Crystal & Symmetry & Case & Functional & Remark & Result & lab value \\
\hline
(10-10) SrAgIn surface & P-62m & 20.2 Å film & r²SCAN & - & mean distance to the closest neighbouring atom 3.048 Å; slab thickness between the outermost nuclei 19.23 Å; minimum interatomic distance 2.917 Å & - \\
(11-20) CoAuIn surface & P3m1 & 4.4 Å film & PBEsol+SOC & - & density of electronic states g(E) within roughly 0.2 eV on either side of the Fermi level 0.985 states/eV per atom; maximum site-projected spin moment 1.653 Bohr magnetons; maximum absolute m_orb over all atomic sites 0.095 Bohr magnetons & - \\
Ba3LaTe4 & Cmmm & K substitutional on Ba (site 1 of 2), 1 in 12 & r²SCAN & - & density of electronic states g(E) within roughly 0.4 eV on either side of the Fermi level 0.388 states/eV per atom & - \\
(001) scheelite scandium vanadate surface & - & 13.2 Å film & r²SCAN+D3(BJ)-ATM & - & ionisation energy 8.11 eV & - \\
TiCr2 & Fd-3m & Mo substituting for Cr, 1 in 16 & r²SCAN & - & energy of substitution 0.05 eV & - \\
alpha-cadmium diphosphide & - & Mg substitutional on Cd, 1 in 8 & M05 & - & calculated largest energy gap near the Fermi level 2.767 eV; calculated highest occupied to lowest unoccupied eigenvalue gap 2.767 eV & undoped CdP2 (phase not stated): band gap 2.02 eV \\
(100) NbRhAs2 surface & Pnma & 8.5 Å film & r²SCAN & - & density of electronic states g(E) within roughly 0.2 eV on either side of the Fermi level 0.611 states/eV per atom & - \\
MgScAu4Al2 & R-3m & neutral Al-on-Au antisite defect (next to 4 Al, 6 Au, 3 Mg and 1 Sc), 32-atom cell, from the pure elements & WC & doubtful: it includes the strain energy of another functional's geometry & formation energy E_f 0.98 eV & - \\